{"formula": "MoNbSe₂S₂", "sg": "P3m1, no. 156", "case": "-1.5% uniaxial deformation along [11̄00], cell otherwise fixed", "xc": "PBE+D3(BJ)", "mean distance to the nearest neighbour [Å]": 2.464, "shortest distance from Mo to its first shell of neighbours [Å]": 2.405, "longest distance from Mo to its first shell of neighbours [Å]": 2.537}
{"formula": "Sn₂LaNaO₆", "sg": "Fm3̄m, no. 225", "xc": "PBE", "remark": "doubtful", "mean distance to the nearest neighbour [Å]": 2.207, "lattice constant a [Å]": 8.153, "mean distance from the Sn site to its 6 nearest neighbours [Å]": 2.038}
{"formula": "half-Heusler BiNiLu", "case": "at the lattice parameters of MgNiBi", "xc": "PBE", "mean distance to the nearest neighbour [Å]": 2.717, "mean distance from the Lu site to its 4 nearest neighbours [Å]": 2.717}
{"formula": "GeSe", "case": "free-standing 2D crystal, in-plane ε_xx = ε_yy = +1.6%", "xc": "PBEsol", "mean distance to the nearest neighbour [Å]": 2.499, "height between the outermost atoms [Å]": 2.607, "shortest distance from Ge to its first shell of neighbours [Å]": 2.499, "longest distance from Ge to its first shell of neighbours [Å]": 2.676}
{"formula": "Al₅RuW₂", "sg": "P4/mmm, no. 123", "case": "shear strain of +1.12% between the [100] and [001] directions", "xc": "PBEsol", "mean distance to the nearest neighbour [Å]": 2.683, "shortest distance from Al to its first shell of neighbours [Å]": 2.683, "longest distance from Al to its first shell of neighbours [Å]": 2.846}
{"formula": "face-centered cubic Co", "xc": "PBE", "mean distance to the nearest neighbour [Å]": 2.488, "lattice constant a [Å]": 3.519, "mean distance from the Co site to its 12 nearest neighbours [Å]": 2.488, "observed": "a = 3.537 Å (alpha, fcc)"}
{"formula": "Ti6InAlC2", "sg": "P4/mmm", "case": "+4.5% shear strain between [001] and [100]", "xc": "PBEsol", "mean distance to the nearest neighbour [Å]": 2.243, "shortest distance from C to its first shell of neighbours [Å]": 2.077, "longest distance from C to its first shell of neighbours [Å]": 2.090}
{"formula": "ordered Hg₀.₂₅Cd₀.₇₅S₀.₇₅Se₀.₂₅", "sg": "P3m1, no. 156", "case": "at the lattice parameters of HgZn₃S₃Se", "xc": "PBE", "mean distance to the nearest neighbour [Å]": 2.432, "mean distance from the Cd site to its 4 nearest neighbours [Å]": 2.450}
{"formula": "3C-SiC", "case": "-1.5% uniaxial deformation along [001], cell otherwise fixed", "xc": "PBE", "mean distance to the nearest neighbour [Å]": 1.887, "shortest distance from C to its first shell of neighbours [Å]": 1.887, "longest distance from C to its first shell of neighbours [Å]": 1.887}
{"formula": "YGe₂SbTe₅", "sg": "P3m1, no. 156", "case": "+1.5% (0001) biaxial strain, out-of-plane dimension fixed", "xc": "rev-vdW-DF2", "mean distance to the nearest neighbour [Å]": 3.002, "shortest distance from Sb to its first shell of neighbours [Å]": 3.007, "longest distance from Sb to its first shell of neighbours [Å]": 3.288}
{"formula": "Al₃Zr₃C₅", "sg": "P6₃/mmc, no. 194", "case": "at the lattice parameters of Ti₃Al₃C₅", "xc": "r2SCAN", "mean distance to the nearest neighbour [Å]": 2.051, "mean distance from the Zr site to its 6 nearest neighbours [Å]": 2.292}
{"formula": "SnInAg₂", "sg": "P4/mmm, no. 123", "case": "+3% (001) biaxial strain, out-of-plane dimension fixed", "xc": "PBEsol", "mean distance to the nearest neighbour [Å]": 3.096, "shortest distance from Ag to its first shell of neighbours [Å]": 3.096, "longest distance from Ag to its first shell of neighbours [Å]": 3.192}
{"formula": "TaAsO₅", "sg": "Pnma, no. 62", "case": "shear strain of +2.4% between the [100] and [001] directions", "xc": "PBE", "mean distance to the nearest neighbour [Å]": 1.761, "shortest distance from Ta to its first shell of neighbours [Å]": 1.911, "longest distance from Ta to its first shell of neighbours [Å]": 2.052}
{"formula": "GaAl2N3", "sg": "P63mc", "case": "+1.8% shear strain between [1-100] and [0001]", "xc": "PBE", "mean distance to the nearest neighbour [Å]": 1.916, "shortest distance from N to its first shell of neighbours [Å]": 1.910, "longest distance from N to its first shell of neighbours [Å]": 1.988}
{"formula": "ordered In₀.₈₇₅Ga₀.₁₂₅", "sg": "Cmmm, no. 65", "case": "+1.5% uniaxial deformation along [100], cell otherwise fixed", "xc": "PBE", "mean distance to the nearest neighbour [Å]": 3.283, "shortest distance from In to its first shell of neighbours [Å]": 3.282, "longest distance from In to its first shell of neighbours [Å]": 3.423}
{"formula": "VLiK₂S₄", "sg": "Fddd, no. 70", "case": "+2% (001) biaxial strain, out-of-plane dimension fixed", "xc": "PBEsol", "mean distance to the nearest neighbour [Å]": 2.462, "shortest distance from V to its first shell of neighbours [Å]": 2.150, "longest distance from V to its first shell of neighbours [Å]": 2.150}